Relaxed structures from a DFT study of these cases:
- a 2-atom Mn cluster on monolayer MoSe2
- a single Mn adatom on monolayer MoSe2
- a 3-atom Mn cluster on monolayer MoSe2
- a 4-atom Mn cluster on monolayer MoSe2
- a 5-atom Mn cluster on monolayer MoSe2
- a 6-atom Mn cluster on monolayer MoSe2

They can include metastable forms and reference structures, such as a clean host or a free molecule. Learned potentials proposed many of the starting structures, and made any amorphous part.

A slab (Mn4Mo16Se32, net moment 2 μB), relaxed in r2SCAN+rVV10:
52
Lattice="13.2152 0 0 6.6076 11.4447 0 0 0 21.8" pbc="T T F"
Se 1.66 0.946 1.983
Se 8.255 0.93 1.96
Se 11.573 0.949 1.961
Se 4.956 0.984 2.04
Se 3.309 3.807 2.011
Se 6.609 3.814 2.026
Se 9.929 3.83 1.961
Se 13.224 3.82 1.973
Se 4.965 6.676 2.01
Se 8.233 6.66 2.04
Se 11.548 6.683 2
Se 14.859 6.681 1.977
Se 6.618 9.535 1.983
Se 9.901 9.544 2.014
Se 13.201 9.546 2
Se 16.519 9.526 1.974
Mo 0 0 3.639
Mo 8.322 2.825 3.614
Mo 14.846 2.837 3.639
Mo 11.569 2.857 3.62
Mo 13.212 5.726 3.643
Mo 16.499 5.734 3.636
Mo 14.861 8.584 3.644
Mo 18.182 8.612 3.639
Mo 16.526 11.444 3.619
Mo 3.283 0.007 3.669
Mo 6.632 0.005 3.662
Mo 4.957 2.897 3.686
Mo 6.577 5.705 3.685
Mo 9.919 5.699 3.663
Mo 8.242 8.599 3.668
Mo 11.555 8.588 3.665
Se 1.627 0.95 5.319
Se 8.297 0.938 5.302
Se 11.562 0.955 5.283
Se 9.944 3.79 5.302
Se 13.196 3.807 5.29
Se 11.566 6.671 5.313
Se 14.852 6.684 5.306
Se 9.904 9.541 5.325
Se 13.221 9.537 5.313
Se 6.599 9.56 5.319
Se 16.517 9.558 5.289
Se 4.962 0.948 5.352
Se 3.21 3.854 5.357
Se 4.876 6.737 5.357
Se 8.266 6.674 5.353
Se 6.779 3.717 5.451
Mn 5.003 3.054 6.95
Mn 6.466 5.587 6.957
Mn 3.776 5.451 7.429
Mn 5.441 4.496 9.149

A slab (Mn4Mo16Se32, net moment 8 μB), relaxed in PBEsol:
52
Lattice="13.0708 0 0 6.5354 11.3196 0 0 0 21.5617" pbc="T T F"
Se 13.07 3.74 1.923
Se 3.27 3.762 1.942
Se 6.538 3.772 1.941
Se 4.913 6.606 1.941
Se 11.41 6.615 1.924
Se 14.721 6.594 1.942
Se 13.047 9.451 1.925
Se 16.366 9.45 1.924
Se 1.637 0.943 1.973
Se 8.175 0.941 1.952
Se 11.432 0.946 1.968
Se 4.896 0.954 1.956
Se 9.807 3.769 1.951
Se 8.157 6.603 1.956
Se 6.538 9.431 1.973
Se 9.807 9.431 1.97
Mo 3.277 0.002 3.633
Mo 6.532 0.012 3.608
Mo 13.065 0.004 3.631
Mo 4.917 2.849 3.615
Mo 8.167 2.831 3.612
Mo 11.442 2.838 3.624
Mo 14.701 2.854 3.62
Mo 3.321 5.629 3.6
Mo 6.526 5.637 3.615
Mo 13.019 5.62 3.556
Mo 9.791 5.657 3.607
Mo 8.173 8.481 3.632
Mo 11.451 8.482 3.616
Mo 17.95 8.481 3.619
Mo 14.714 8.554 3.557
Mo 16.334 11.311 3.625
Se 14.677 6.618 5.154
Se 1.633 0.949 5.285
Se 11.429 0.948 5.291
Se 4.912 0.959 5.283
Se 8.167 0.955 5.282
Se 3.264 3.759 5.345
Se 6.543 3.769 5.297
Se 9.792 3.769 5.282
Se 13.085 3.793 5.322
Se 4.913 6.614 5.344
Se 8.161 6.586 5.283
Se 11.429 6.567 5.303
Se 6.53 9.431 5.284
Se 9.818 9.424 5.303
Se 16.329 9.411 5.322
Se 13.098 9.458 5.304
Mn 16.187 5.75 6.844
Mn 13.534 5.753 7.173
Mn 14.855 8.051 7.163
Mn 12.347 7.963 7.31

A slab (Mn4Mo16Se32, net moment 8 μB), relaxed in rev-vdW-DF2:
52
Lattice="13.2148 0 0 6.6074 11.4444 0 0 0 21.7994" pbc="T T F"
Se 1.649 0.958 1.997
Se 4.953 0.961 1.982
Se 8.264 0.951 1.985
Se 11.557 0.958 1.997
Se 3.305 3.807 1.982
Se 6.614 3.811 1.968
Se 9.916 3.812 1.984
Se 13.213 3.793 1.963
Se 4.963 6.679 1.982
Se 8.252 6.675 1.982
Se 11.545 6.682 1.957
Se 14.885 6.665 1.986
Se 6.602 9.537 1.997
Se 9.909 9.538 1.985
Se 13.201 9.55 1.957
Se 16.537 9.549 1.963
Mo 6.603 0.007 3.648
Mo 9.903 5.723 3.647
Mo 13.178 5.693 3.612
Mo 11.568 8.581 3.645
Mo 14.874 8.63 3.612
Mo 3.308 0.003 3.662
Mo 13.208 0.004 3.667
Mo 4.976 2.874 3.651
Mo 8.258 2.862 3.654
Mo 11.568 2.868 3.665
Mo 14.857 2.881 3.661
Mo 3.35 5.695 3.654
Mo 6.607 5.698 3.651
Mo 8.259 8.578 3.662
Mo 18.148 8.582 3.662
Mo 16.515 11.437 3.664
Se 1.649 0.956 5.332
Se 4.963 0.962 5.328
Se 8.256 0.961 5.331
Se 11.557 0.957 5.341
Se 6.616 3.81 5.344
Se 9.904 3.815 5.331
Se 8.255 6.666 5.328
Se 11.559 6.664 5.338
Se 14.846 6.688 5.271
Se 6.605 9.539 5.332
Se 9.92 9.532 5.337
Se 13.223 9.546 5.338
Se 3.308 3.786 5.381
Se 13.224 3.839 5.367
Se 4.983 6.686 5.381
Se 16.502 9.517 5.368
Mn 16.473 5.75 6.962
Mn 13.858 5.72 7.457
Mn 12.624 7.969 7.52
Mn 15.189 8.028 7.457

A slab (Mn4Mo16Se32, net moment 8 μB), relaxed in PBEsol:
52
Lattice="13.0708 0 0 6.5354 11.3196 0 0 0 21.5617" pbc="T T F"
Se 1.616 0.963 1.927
Se 4.923 0.964 1.924
Se 8.163 6.572 1.922
Se 11.445 6.588 1.937
Se 6.508 9.44 1.924
Se 13.088 9.435 1.937
Se 8.169 0.94 1.964
Se 11.442 0.941 1.967
Se 3.266 3.778 1.953
Se 6.528 3.777 1.957
Se 9.806 3.776 1.965
Se 13.078 3.781 1.962
Se 4.897 6.601 1.952
Se 14.707 6.601 1.954
Se 9.807 9.432 1.954
Se 16.335 9.424 1.961
Mo 3.271 0.094 3.573
Mo 1.645 2.831 3.619
Mo 4.89 2.831 3.616
Mo 8.161 2.835 3.62
Mo 11.447 2.835 3.624
Mo 3.267 5.66 3.621
Mo 6.529 5.668 3.616
Mo 9.802 5.687 3.617
Mo 13.08 5.672 3.621
Mo 8.088 8.439 3.569
Mo 11.508 8.45 3.595
Mo 4.906 8.479 3.617
Mo 14.699 8.474 3.62
Mo 6.562 11.304 3.617
Mo 13.047 11.309 3.616
Mo 16.34 11.309 3.624
Se 9.78 9.443 5.061
Se 1.623 0.947 5.336
Se 4.922 0.949 5.337
Se 8.171 0.945 5.276
Se 11.441 0.941 5.278
Se 3.268 3.78 5.293
Se 6.526 3.779 5.28
Se 9.802 3.772 5.277
Se 13.081 3.779 5.284
Se 4.896 6.599 5.292
Se 8.173 6.585 5.333
Se 14.711 6.599 5.299
Se 6.528 9.438 5.333
Se 16.339 9.42 5.283
Se 11.428 6.578 5.355
Se 13.09 9.454 5.353
Mn 11.164 8.653 6.775
Mn 8.486 8.641 6.887
Mn 9.833 10.976 6.87
Mn 9.945 9.375 8.703

A slab (Mn4Mo16Se32, net moment 8 μB), relaxed in rev-vdW-DF2:
52
Lattice="13.2148 0 0 6.6074 11.4444 0 0 0 21.7994" pbc="T T F"
Se 8.26 0.95 1.996
Se 1.637 0.969 1.96
Se 4.972 0.969 1.959
Se 11.566 0.953 1.997
Se 3.304 3.819 1.98
Se 6.602 3.817 1.986
Se 9.914 3.818 1.997
Se 13.22 3.821 1.991
Se 4.951 6.673 1.979
Se 8.254 6.65 1.958
Se 11.569 6.664 1.973
Se 14.868 6.672 1.98
Se 6.584 9.544 1.958
Se 9.917 9.535 1.986
Se 13.232 9.54 1.972
Se 16.514 9.532 1.989
Mo 3.305 0.075 3.617
Mo 8.193 8.543 3.613
Mo 11.624 8.552 3.639
Mo 1.664 2.864 3.656
Mo 4.946 2.865 3.654
Mo 8.252 2.865 3.662
Mo 11.572 2.866 3.665
Mo 3.303 5.722 3.658
Mo 6.599 5.729 3.653
Mo 9.909 5.747 3.659
Mo 13.225 5.732 3.658
Mo 4.958 8.573 3.653
Mo 14.862 8.569 3.656
Mo 6.63 11.43 3.658
Mo 13.195 11.432 3.658
Mo 16.519 11.435 3.664
Se 9.889 9.546 5.175
Se 8.26 0.953 5.328
Se 11.567 0.951 5.33
Se 3.305 3.822 5.339
Se 6.598 3.82 5.329
Se 9.91 3.815 5.329
Se 13.227 3.82 5.332
Se 4.949 6.673 5.337
Se 14.873 6.672 5.345
Se 16.518 9.525 5.331
Se 1.646 0.957 5.374
Se 4.967 0.958 5.374
Se 8.259 6.666 5.372
Se 11.559 6.655 5.389
Se 6.601 9.538 5.37
Se 13.235 9.555 5.39
Mn 11.309 8.736 6.955
Mn 8.575 8.735 7.079
Mn 9.942 11.105 7.06
Mn 10.059 9.476 8.937

A slab (Mn5Mo16Se32, net moment 5 μB), relaxed in r2SCAN+rVV10:
53
Lattice="13.2152 0 0 6.6076 11.4447 0 0 0 21.8" pbc="T T F"
Se 9.91 9.499 1.944
Se 8.247 0.95 2.027
Se 1.637 0.974 1.992
Se 4.974 0.957 1.957
Se 11.544 0.962 2.008
Se 3.294 3.822 2.008
Se 6.636 3.822 1.971
Se 9.921 3.802 2.019
Se 13.22 3.809 2.033
Se 4.958 6.681 1.983
Se 8.268 6.67 1.998
Se 11.583 6.662 2.005
Se 14.851 6.693 1.986
Se 6.605 9.529 1.974
Se 16.514 9.547 2.005
Se 13.227 9.555 2.015
Mo 4.997 2.866 3.609
Mo 6.604 5.715 3.644
Mo 16.491 5.768 3.636
Mo 4.961 8.586 3.645
Mo 8.252 8.59 3.645
Mo 11.554 8.587 3.632
Mo 9.929 11.402 3.565
Mo 19.797 11.419 3.638
Mo 6.579 0.012 3.674
Mo 8.247 2.872 3.668
Mo 11.566 2.851 3.689
Mo 14.861 2.871 3.685
Mo 9.92 5.718 3.66
Mo 13.24 5.728 3.675
Mo 14.882 8.577 3.666
Mo 16.516 11.434 3.674
Se 1.662 0.869 5.29
Se 11.572 0.933 5.333
Se 4.863 0.994 5.32
Se 6.601 3.822 5.319
Se 9.904 3.823 5.33
Se 3.364 3.862 5.325
Se 4.955 6.686 5.297
Se 8.254 6.678 5.301
Se 11.563 6.691 5.309
Se 14.878 6.682 5.343
Se 6.606 9.529 5.317
Se 9.921 9.543 5.311
Se 16.534 9.525 5.324
Se 8.259 0.965 5.353
Se 13.21 3.819 5.383
Se 13.207 9.507 5.35
Mn 1.868 2.861 7.074
Mn 13.06 11.438 7.109
Mn 10.564 10.377 7.735
Mn 4.196 1.494 7.832
Mn 1.648 0.341 7.871

A slab (Mn5Mo16Se32, net moment 25 μB), relaxed in r2SCAN+rVV10:
53
Lattice="13.2152 0 0 6.6076 11.4447 0 0 0 21.8" pbc="T T F"
Se 11.602 6.699 1.947
Se 1.641 0.947 2.027
Se 4.946 0.947 1.997
Se 8.261 0.93 1.969
Se 11.576 0.949 2.03
Se 3.293 3.811 1.997
Se 6.595 3.808 1.971
Se 9.925 3.793 1.986
Se 13.217 3.809 2
Se 4.936 6.689 1.969
Se 8.248 6.699 1.986
Se 14.872 6.677 1.996
Se 9.908 9.542 2
Se 13.219 9.541 1.996
Se 16.533 9.546 2.023
Se 6.61 9.55 2.029
Mo 8.245 2.815 3.616
Mo 4.944 2.855 3.643
Mo 6.561 5.732 3.616
Mo 9.959 5.75 3.567
Mo 13.209 5.721 3.64
Mo 11.558 8.579 3.641
Mo 0.002 0.001 3.699
Mo 6.611 0.006 3.653
Mo 9.891 0.029 3.673
Mo 11.583 2.854 3.673
Mo 14.863 2.861 3.667
Mo 3.311 5.722 3.653
Mo 4.971 8.552 3.672
Mo 8.263 8.604 3.672
Mo 14.865 8.582 3.655
Mo 9.909 11.441 3.668
Se 1.666 0.962 5.344
Se 4.962 0.96 5.313
Se 8.245 0.973 5.343
Se 3.312 3.817 5.313
Se 6.606 3.814 5.29
Se 9.869 3.837 5.295
Se 8.258 6.628 5.295
Se 4.965 6.654 5.343
Se 11.561 6.674 5.303
Se 14.87 6.676 5.304
Se 13.216 9.54 5.304
Se 16.516 9.535 5.312
Se 11.549 0.961 5.367
Se 13.231 3.83 5.354
Se 6.606 9.52 5.367
Se 9.932 9.543 5.354
Mn 11.444 3.063 7.233
Mn 8.378 8.376 7.236
Mn 10.151 5.857 7.483
Mn 8.822 3.458 7.679
Mn 7.41 5.908 7.68

A slab (Mn5Mo16Se32, net moment 3 μB), relaxed in r2SCAN+rVV10:
53
Lattice="13.2152 0 0 6.6076 11.4447 0 0 0 21.8" pbc="T T F"
Se 3.238 3.828 1.875
Se 13.201 9.477 1.891
Se 1.67 0.962 2.023
Se 4.979 0.961 2.025
Se 8.259 0.979 2.042
Se 11.577 0.959 2.001
Se 6.619 3.793 2.03
Se 9.917 3.817 2.027
Se 13.207 3.803 2.021
Se 4.95 6.679 1.98
Se 8.27 6.682 1.984
Se 11.548 6.672 2.009
Se 14.879 6.683 2.012
Se 6.61 9.547 2.003
Se 16.518 9.533 1.973
Se 9.916 9.555 2.001
Mo 4.795 2.978 3.599
Mo 3.317 5.645 3.636
Mo 6.619 5.759 3.636
Mo 11.589 8.603 3.645
Mo 14.83 8.631 3.64
Mo 18.159 8.584 3.642
Mo 13.246 11.263 3.607
Mo 16.557 11.418 3.648
Mo 0 0 3.668
Mo 11.558 2.838 3.685
Mo 1.698 2.902 3.662
Mo 8.312 2.9 3.703
Mo 9.889 5.731 3.677
Mo 13.209 5.723 3.653
Mo 8.258 8.582 3.654
Mo 9.908 11.432 3.675
Se 5.048 1.004 5.205
Se 8.27 0.862 5.326
Se 11.566 0.927 5.34
Se 1.643 0.978 5.348
Se 13.231 3.826 5.312
Se 6.517 3.866 5.298
Se 4.945 6.689 5.293
Se 8.239 6.691 5.328
Se 11.571 6.688 5.303
Se 14.891 6.679 5.276
Se 6.598 9.526 5.308
Se 9.917 9.518 5.346
Se 16.527 9.521 5.317
Se 3.28 3.828 5.41
Se 9.967 3.855 5.408
Se 13.199 9.482 5.394
Mn 8.12 2.952 6.884
Mn 3.49 0.126 7.065
Mn 12.659 10.846 7.486
Mn 5.686 1.895 7.658
Mn 8.361 0.612 7.946

A slab (Mn5Mo16Se32, net moment 3 μB), relaxed in r2SCAN+rVV10:
53
Lattice="13.2152 0 0 6.6076 11.4447 0 0 0 21.8" pbc="T T F"
Se 3.266 3.834 1.945
Se 13.214 9.503 1.947
Se 1.642 0.965 2.002
Se 4.946 0.967 1.979
Se 8.279 0.975 2.016
Se 11.573 0.962 1.994
Se 6.619 3.789 2.044
Se 9.926 3.823 2.015
Se 13.21 3.812 2.017
Se 4.959 6.664 2.001
Se 8.262 6.674 2.002
Se 11.555 6.676 2.008
Se 14.875 6.68 2.009
Se 6.61 9.534 2.002
Se 9.908 9.532 1.975
Se 16.523 9.531 1.979
Mo 4.846 2.898 3.624
Mo 11.561 8.604 3.643
Mo 14.864 8.602 3.645
Mo 18.161 8.578 3.649
Mo 9.902 11.418 3.633
Mo 13.204 11.383 3.584
Mo 16.559 11.416 3.647
Mo 11.562 2.846 3.678
Mo 1.673 2.886 3.661
Mo 8.327 2.886 3.688
Mo 3.304 5.697 3.657
Mo 6.62 5.743 3.662
Mo 9.9 5.733 3.674
Mo 13.213 5.73 3.662
Mo 8.271 8.585 3.656
Mo 19.81 11.441 3.656
Se 1.656 0.942 5.31
Se 4.97 0.944 5.28
Se 8.254 0.864 5.305
Se 11.567 0.932 5.333
Se 6.559 3.825 5.323
Se 13.228 3.822 5.319
Se 4.952 6.684 5.31
Se 8.257 6.695 5.332
Se 11.568 6.704 5.31
Se 14.87 6.69 5.305
Se 6.602 9.527 5.306
Se 16.525 9.526 5.319
Se 9.926 9.557 5.334
Se 13.198 9.556 5.33
Se 3.284 3.812 5.379
Se 9.97 3.855 5.39
Mn 8.188 2.872 6.975
Mn 3.261 1.612 7.378
Mn 11.706 11.057 7.592
Mn 7.807 0.331 7.799
Mn 5.808 2.107 7.962

A slab (Mn5Mo16Se32, net moment 25 μB), relaxed in r2SCAN+rVV10:
53
Lattice="13.2152 0 0 6.6076 11.4447 0 0 0 21.8" pbc="T T F"
Se 1.648 0.958 2.015
Se 4.964 0.959 2.017
Se 8.258 0.956 1.993
Se 11.564 0.953 1.99
Se 3.304 3.811 1.982
Se 6.609 3.803 1.99
Se 9.91 3.802 1.989
Se 13.218 3.809 1.994
Se 4.959 6.686 2.02
Se 8.257 6.668 1.975
Se 11.566 6.668 1.973
Se 14.877 6.687 2.017
Se 6.612 9.542 1.995
Se 9.912 9.54 1.993
Se 13.212 9.543 1.992
Se 16.514 9.548 1.973
Mo 9.908 0.008 3.642
Mo 11.559 2.857 3.65
Mo 6.647 5.688 3.644
Mo 9.912 5.719 3.634
Mo 13.182 5.707 3.642
Mo 8.27 8.56 3.642
Mo 11.555 8.563 3.642
Mo 14.87 8.634 3.648
Mo 18.151 8.638 3.645
Mo 13.199 0.003 3.661
Mo 4.951 2.88 3.665
Mo 8.257 2.858 3.655
Mo 14.874 2.877 3.666
Mo 3.307 5.669 3.651
Mo 9.912 11.44 3.663
Mo 13.229 11.442 3.663
Se 1.65 0.96 5.313
Se 4.958 0.961 5.314
Se 8.268 0.962 5.333
Se 11.551 0.962 5.331
Se 6.619 3.801 5.328
Se 9.912 3.821 5.301
Se 13.201 3.809 5.314
Se 4.989 6.67 5.333
Se 8.279 6.659 5.305
Se 11.545 6.663 5.305
Se 14.843 6.667 5.325
Se 6.645 9.536 5.328
Se 9.912 9.525 5.304
Se 13.174 9.535 5.337
Se 3.303 3.821 5.369
Se 16.517 9.581 5.371
Mn 5.086 8.517 7.201
Mn 14.76 8.525 7.194
Mn 16.519 6.308 7.379
Mn 16.538 10.619 7.812
Mn 16.526 8.289 9.081

A slab (Mn5Mo16Se32, net moment 21 μB), relaxed in r2SCAN+rVV10:
53
Lattice="13.2152 0 0 6.6076 11.4447 0 0 0 21.8" pbc="T T F"
Se 1.657 0.944 2.001
Se 8.254 0.945 2.007
Se 11.565 0.947 1.987
Se 4.956 0.952 2.021
Se 3.287 3.821 1.982
Se 6.628 3.82 1.979
Se 9.912 3.804 2.002
Se 13.217 3.805 2.003
Se 4.957 6.677 1.981
Se 8.264 6.679 1.989
Se 11.565 6.671 1.998
Se 14.865 6.682 1.987
Se 6.606 9.534 1.98
Se 9.915 9.54 2.011
Se 13.214 9.541 2.012
Se 16.519 9.534 1.981
Mo 4.958 2.902 3.63
Mo 6.607 5.731 3.639
Mo 16.515 5.737 3.641
Mo 4.954 8.582 3.641
Mo 8.241 8.584 3.647
Mo 14.884 8.581 3.649
Mo 6.602 11.428 3.642
Mo 16.527 11.425 3.64
Mo 3.286 0.004 3.661
Mo 6.619 0.002 3.663
Mo 1.657 2.847 3.66
Mo 11.563 2.847 3.656
Mo 8.254 2.852 3.661
Mo 9.912 5.718 3.653
Mo 13.219 5.722 3.652
Mo 11.565 8.567 3.663
Se 11.563 0.936 5.305
Se 3.301 3.832 5.302
Se 6.611 3.828 5.309
Se 9.915 3.813 5.312
Se 13.213 3.812 5.308
Se 4.953 6.688 5.303
Se 8.254 6.677 5.302
Se 11.565 6.655 5.316
Se 14.872 6.678 5.31
Se 6.596 9.531 5.308
Se 9.911 9.495 5.332
Se 13.216 9.493 5.336
Se 16.53 9.528 5.311
Se 1.63 0.952 5.364
Se 8.282 0.956 5.368
Se 4.949 1.112 5.43
Mn 10.077 11.427 7.026
Mn 13.058 11.443 7.004
Mn 3.618 2.591 7.691
Mn 6.375 2.59 7.722
Mn 4.979 0.82 9.007

A slab (Mn5Mo16Se32, net moment 25 μB), relaxed in r2SCAN+rVV10:
53
Lattice="13.2152 0 0 6.6076 11.4447 0 0 0 21.8" pbc="T T F"
Se 4.956 0.937 1.978
Se 8.26 0.938 1.977
Se 1.654 0.958 2.022
Se 11.572 0.96 2.018
Se 3.31 3.818 1.986
Se 6.609 3.814 1.979
Se 9.904 3.819 1.981
Se 13.211 3.82 1.964
Se 4.952 6.688 2.006
Se 8.267 6.69 2.009
Se 11.565 6.683 1.991
Se 14.864 6.681 1.985
Se 6.609 9.544 2.001
Se 9.914 9.527 2.001
Se 13.215 9.524 1.999
Se 16.519 9.532 2.003
Mo 4.973 2.833 3.633
Mo 8.246 2.839 3.634
Mo 11.562 2.899 3.636
Mo 14.852 2.901 3.634
Mo 13.215 5.726 3.635
Mo 16.503 5.729 3.649
Mo 13.214 11.439 3.643
Mo 16.494 11.434 3.648
Mo 6.608 5.718 3.651
Mo 9.922 5.721 3.652
Mo 8.26 8.599 3.671
Mo 11.563 8.583 3.664
Mo 14.86 8.579 3.659
Mo 18.173 8.596 3.67
Mo 6.608 11.421 3.667
Mo 9.945 11.418 3.651
Se 4.973 0.941 5.31
Se 8.245 0.944 5.307
Se 3.352 3.821 5.306
Se 6.608 3.805 5.296
Se 9.862 3.82 5.316
Se 13.213 3.84 5.333
Se 4.956 6.677 5.307
Se 8.259 6.676 5.309
Se 11.573 6.673 5.346
Se 14.854 6.673 5.345
Se 9.92 9.53 5.333
Se 13.215 9.543 5.315
Se 16.508 9.536 5.32
Se 1.675 0.955 5.374
Se 11.549 0.954 5.362
Se 6.606 9.543 5.354
Mn 1.779 2.973 7.165
Mn 11.454 2.987 7.176
Mn 13.214 0.843 7.543
Mn 13.24 5.246 7.507
Mn 13.229 2.992 9.064

A slab (Mn5Mo16Se32, net moment 3 μB), relaxed in r2SCAN+rVV10:
53
Lattice="13.2152 0 0 6.6076 11.4447 0 0 0 21.8" pbc="T T F"
Se 3.237 3.837 1.905
Se 13.21 9.473 1.912
Se 1.671 0.957 2.03
Se 4.976 0.96 2.021
Se 8.27 0.976 2.026
Se 11.59 0.959 2.003
Se 6.621 3.802 2.018
Se 9.918 3.813 2.022
Se 13.2 3.799 2.028
Se 4.95 6.678 1.976
Se 8.27 6.691 1.983
Se 11.545 6.665 2.007
Se 14.859 6.671 1.998
Se 16.519 9.531 1.965
Se 6.613 9.553 2.008
Se 9.909 9.559 2.002
Mo 4.82 2.966 3.597
Mo 3.3 5.687 3.637
Mo 6.622 5.762 3.631
Mo 11.574 8.598 3.639
Mo 14.855 8.598 3.637
Mo 18.155 8.582 3.639
Mo 13.248 11.29 3.598
Mo 16.565 11.417 3.639
Mo 0.007 0.003 3.679
Mo 11.547 2.836 3.692
Mo 1.687 2.891 3.668
Mo 8.307 2.897 3.69
Mo 9.885 5.725 3.673
Mo 13.207 5.722 3.66
Mo 8.26 8.586 3.659
Mo 9.915 11.435 3.685
Se 5.056 1.008 5.237
Se 8.275 0.862 5.307
Se 11.56 0.925 5.348
Se 13.223 3.819 5.319
Se 6.523 3.869 5.29
Se 4.948 6.687 5.291
Se 8.242 6.688 5.329
Se 11.559 6.687 5.303
Se 14.881 6.677 5.29
Se 6.594 9.524 5.312
Se 16.525 9.524 5.316
Se 1.651 0.976 5.365
Se 3.284 3.841 5.378
Se 9.943 3.848 5.418
Se 9.924 9.516 5.352
Se 13.207 9.485 5.355
Mn 8.091 2.927 6.91
Mn 3.516 0.079 7.076
Mn 12.685 10.762 7.52
Mn 5.714 1.823 7.696
Mn 8.397 0.559 7.914

A slab (Mn5Mo16Se32, net moment 5 μB), relaxed in r2SCAN+rVV10:
53
Lattice="13.2152 0 0 6.6076 11.4447 0 0 0 21.8" pbc="T T F"
Se 9.911 9.494 1.938
Se 1.627 0.971 1.988
Se 4.976 0.951 1.968
Se 8.252 0.954 2.035
Se 11.538 0.962 2.007
Se 3.297 3.799 2.019
Se 6.647 3.827 1.954
Se 9.92 3.801 2.024
Se 13.205 3.816 2.021
Se 4.958 6.677 1.984
Se 8.264 6.673 2
Se 11.576 6.665 2.005
Se 14.857 6.684 1.994
Se 6.596 9.528 1.966
Se 16.514 9.548 2.01
Se 13.226 9.553 2.004
Mo 5.043 2.881 3.611
Mo 6.602 5.709 3.647
Mo 16.515 5.754 3.641
Mo 4.965 8.582 3.648
Mo 8.245 8.603 3.635
Mo 11.564 8.596 3.633
Mo 9.912 11.393 3.56
Mo 19.787 11.415 3.635
Mo 11.573 2.848 3.69
Mo 8.238 2.883 3.674
Mo 14.823 2.869 3.676
Mo 9.918 5.722 3.661
Mo 13.23 5.728 3.677
Mo 14.871 8.583 3.664
Mo 13.203 11.439 3.679
Mo 16.521 11.441 3.682
Se 1.663 0.869 5.303
Se 11.578 0.931 5.341
Se 4.862 0.977 5.307
Se 3.367 3.846 5.288
Se 6.61 3.83 5.348
Se 9.904 3.824 5.33
Se 4.962 6.683 5.304
Se 8.251 6.688 5.296
Se 11.558 6.696 5.309
Se 14.883 6.682 5.331
Se 6.603 9.534 5.322
Se 16.532 9.524 5.324
Se 9.922 9.553 5.304
Se 8.267 0.97 5.357
Se 13.203 3.834 5.387
Se 13.205 9.51 5.36
Mn 6.46 0.017 7.106
Mn 1.848 2.85 7.061
Mn 10.568 10.446 7.691
Mn 4.217 1.572 7.789
Mn 1.641 0.351 7.856

A slab (Mn5Mo16Se32, net moment 13 μB), relaxed in r2SCAN+rVV10:
53
Lattice="13.2152 0 0 6.6076 11.4447 0 0 0 21.8" pbc="T T F"
Se 1.647 0.955 2.006
Se 4.959 0.956 2.004
Se 8.247 0.958 1.972
Se 11.577 0.957 1.974
Se 3.303 3.824 1.998
Se 6.605 3.804 1.982
Se 9.912 3.804 1.979
Se 13.219 3.805 1.984
Se 4.956 6.685 2.026
Se 8.264 6.671 1.969
Se 11.562 6.671 1.971
Se 14.868 6.686 2.027
Se 6.603 9.537 2.007
Se 9.912 9.535 1.985
Se 13.219 9.537 2.005
Se 16.52 9.539 2.022
Mo 9.911 0.045 3.632
Mo 8.26 2.856 3.641
Mo 11.562 2.856 3.642
Mo 6.64 5.7 3.636
Mo 9.912 5.716 3.632
Mo 13.184 5.702 3.639
Mo 8.274 8.561 3.638
Mo 11.551 8.562 3.64
Mo 6.622 0.008 3.657
Mo 13.199 0.008 3.659
Mo 4.956 2.869 3.659
Mo 14.867 2.869 3.659
Mo 3.304 5.704 3.668
Mo 14.857 8.605 3.668
Mo 18.179 8.602 3.666
Mo 9.912 11.438 3.655
Se 1.653 0.958 5.31
Se 4.956 0.958 5.309
Se 8.268 0.966 5.326
Se 11.552 0.965 5.33
Se 3.304 3.804 5.342
Se 6.622 3.805 5.312
Se 9.911 3.817 5.296
Se 13.2 3.804 5.313
Se 8.279 6.66 5.302
Se 11.544 6.66 5.304
Se 9.911 9.525 5.303
Se 6.662 9.552 5.337
Se 13.162 9.554 5.337
Se 4.995 6.627 5.355
Se 14.829 6.631 5.352
Se 16.513 9.658 5.407
Mn 14.88 8.627 7.03
Mn 18.153 8.619 7.009
Mn 16.518 6.191 7.376
Mn 16.538 10.841 7.734
Mn 16.535 8.329 8.957

A slab (Mn5Mo16Se32, net moment 13 μB), relaxed in r2SCAN+rVV10:
53
Lattice="13.2152 0 0 6.6076 11.4447 0 0 0 21.8" pbc="T T F"
Se 4.957 0.947 1.97
Se 8.258 0.947 1.97
Se 1.651 0.962 2.03
Se 11.564 0.962 2.03
Se 3.3 3.815 2.006
Se 6.607 3.812 1.983
Se 9.915 3.815 2.006
Se 13.215 3.815 2.021
Se 4.953 6.678 2.005
Se 8.263 6.678 2.005
Se 11.548 6.68 1.971
Se 14.882 6.68 1.971
Se 9.908 9.529 1.983
Se 13.215 9.527 1.977
Se 16.522 9.529 1.983
Se 6.608 9.551 2.002
Mo 4.969 2.838 3.637
Mo 8.246 2.838 3.637
Mo 13.215 5.769 3.628
Mo 11.564 8.579 3.64
Mo 14.866 8.579 3.64
Mo 9.942 11.422 3.639
Mo 13.215 11.438 3.631
Mo 16.488 11.422 3.639
Mo 1.663 2.881 3.667
Mo 11.552 2.881 3.667
Mo 6.608 5.714 3.654
Mo 9.926 5.73 3.659
Mo 16.504 5.73 3.659
Mo 8.259 8.592 3.66
Mo 18.171 8.592 3.659
Mo 6.607 11.431 3.676
Se 4.976 0.937 5.302
Se 8.24 0.937 5.301
Se 3.358 3.831 5.337
Se 6.608 3.801 5.302
Se 9.857 3.831 5.337
Se 4.957 6.68 5.309
Se 8.258 6.68 5.309
Se 11.574 6.688 5.327
Se 14.857 6.688 5.327
Se 6.607 9.526 5.341
Se 9.927 9.526 5.313
Se 13.215 9.539 5.295
Se 16.504 9.526 5.313
Se 1.691 0.906 5.365
Se 11.525 0.907 5.365
Se 13.215 3.936 5.389
Mn 11.595 2.923 7.011
Mn 14.835 2.923 7.011
Mn 13.215 0.547 7.413
Mn 13.216 5.194 7.668
Mn 13.216 2.712 8.967
